## Al<sub>0.67</sub>Sc<sub>0.33</sub>N:As (wurtzite, 8.33% of anion sites substituted), zero pressure, one Al<sub>32</sub>Sc<sub>16</sub>N<sub>44</sub>As<sub>4</sub> SQS, single-domain state
DFT (r2SCAN) results
remark: not checked against measurements
C11: 284 GPa
C12: 136 GPa
C13: 108 GPa
C33: 250 GPa
C44: 86 GPa

## layered hexagonal GaN alloyed with Dy (4.17% of the cation sublattice), flat layers imposed, relaxed lattice parameters and positions (zero stress), one Ga<sub>46</sub>Dy<sub>2</sub>N<sub>48</sub> SQS, no configurational averaging
DFT (r2SCAN) results
remark: not checked against measurements
relative energy (wurtzite phase = 0): 462.7 meV per formula unit

## sinoite (disilicon dinitride oxide), O-on-N antisite defect, spin-polarized, total moment 1 μB at charge state 0 and 0 μB at charge state -1, not the lowest-energy structure but a metastable one at charge state -1
HISS results
remark: one charge is never the lowest (negative U)
configuration coordinate displacement ΔQ for the 0/-1 transition: 2.04 amu^½ Å
largest shift in atomic position between the relaxed 0 and -1 charge states: 0.32 Å

## PtH(CH<sub>3</sub>)(cod)(g) + SiH<sub>4</sub>(g) → PtH<sub>2</sub>(cod)(g) + SiH<sub>3</sub>CH<sub>3</sub>(g), cod: 1,5-cyclooctadiene
ωB97X-D3(BJ) results
ΔS<sub>TS</sub> (298 K, 1 bar, singlet, step 2 of 2, vs. separated reactants): -167.9 J/(mol K)
change in zero-point energy from the free reactants to the transition state of step 2 of 2 on the singlet surface: 8.9 kJ/mol

## H-terminated Si(100)-(2×1) (one H per dimer atom), O atom (in C6H14O3V; bonded to V) of the adsorbed product of the step Si-H* + VO(OiPr)3 → Si-VO(OiPr)2* + iPrOH, surface concentration Γ = 0.85 nm⁻²
r2SCAN ΔSCF on r2SCAN+rVV10 geometries results
remark: not checked against measurements; the product may have lower forms; less sure, as electrons probably drifted into a level that the hole pulls down
core-level O 1s binding-energy shift (relative to O bonded to V in gaseous VO(OiPr)3): -1.32 eV
final-state (screening) part of the O 1s shift (relative to O bonded to V in gaseous VO(OiPr)3): -1.79 eV

## α-cristobalite SiO<sub>2</sub>(101) with a single-silanol density of 4.9 nm⁻², band of the bend of OH bonded to Si (mixed with the C-C stretch of CH3 bonded to C; rock of CH3 bonded to C; 2 modes per cell) at the reacting site after the step O-SiMe3* + AlMe2(OiPr) → O-AlMe(OiPr)* + SiMe4 (earlier: SiMe3(NMe2) binds at O-H and loses NMe2 as HNMe2), A<sub>cell</sub> = 1.6 nm²
rev-vdW-DF2 results
remark: not checked against measurements; the product may have lower forms
out-of-plane IR intensity per cell: 39 km/mol

## F on O's site in amorphous InGaZnO4 (cooled at 270 K/ps), at an O site originally bonded to Zn at 1.93 Å, In at 2.06 Å, In at 2.13 Å
HSE06 (relaxed in HSE06) results
remark: a learned potential made the glass; not checked against measurements; one site in one model
Fermi level, counted upwards from the conduction band minimum, at which the ion takes two electrons and parts into a neutral O vacancy and a distant ion (charge +1): 0.76 eV

## a rearranged form of hydroxylated hexagonal La2O3(0001), with OH, after adsorbing 5.0 HCl per nm², 1.20 nm² cell
r2SCAN+rVV10 results
remark: a rebuilt layer, which a real surface needn't reach; from a provisional projection
mean ICOHP of the intact La–O back bonds before modification, for surface La bonded to 1 Cl of the added atoms: -3.18 eV
avg. ICOHP (La–O back bonds, intact), after modification, surface La bound to 1 added Cl: -3.58 eV

## In-on-Hf substitutional defect near the amorphous HfO<sub>2</sub>/amorphous InGaZn<sub>4</sub>O<sub>7</sub> heterointerface, site in the amorphous HfO<sub>2</sub> film, 6.0 Å off interface 2, CN = 6 (O)
DFT (r2SCAN) results
remark: one site in one model; shallow levels aren't counted
stable defect charge at E<sub>F</sub> − E<sub>V</sub> = 0, with E<sub>V</sub> that of a-InGaZn<sub>4</sub>O<sub>7</sub>: 1 e
stable charge state at the CBM of amorphous InGaZn<sub>4</sub>O<sub>7</sub>: -1 e

## adsorbate-free wurtzite-type ZnO(10-10), Cl atom (in Cl3Si; bonded to Si, and to Zn of the surface; Cl-Si 2.10 Å, Cl-surface Zn 2.56 Å) of the adsorbed product of the step Si2Cl6 → SiCl3* + SiCl3* (SiCl3 = trichlorosilyl), surface concentration Γ = 0.75 nm⁻²
r2SCAN on r2SCAN+rVV10 geometries results
remark: the product may have lower forms
Bader charge on Cl in the ground state: -0.72 e
final-state partial charge on Cl from Bader analysis, including the charge of the core hole: -0.01 e
change in adsorbate Bader electron population from the ground state to the core-hole state (overestimates electron transfer): 0.18

## (100) LiF, ligand transfer F* + Si(CH3)3(OCH3) → OCH3* + SiF(CH3)3, which hands OCH3 to a top Li atom (originally bonded to 5 F), A = 1.18 nm² per surface cell
rev-vdW-DF2//r2SCAN+rVV10 results
remark: not checked against measurements; a surface atom is also pulled from its site
energy of the adsorbed products relative to the separated reactants, before desorption: 1.48 eV

## wurtzite AlN (space group P63mc), B on Al's site next to B on Al's site, charge +1, spin 1/2, about C1 symmetry, nucleus: N with 4 Al at 1.87 to 1.90 Å, 2.92 Å from the atom with the most spin
r2SCAN on HSE06 geometries results
¹⁴N nuclear quadrupole coupling constant: 0.10 MHz
site spin magnetisation (Voronoi-cell integration): 0.028 electrons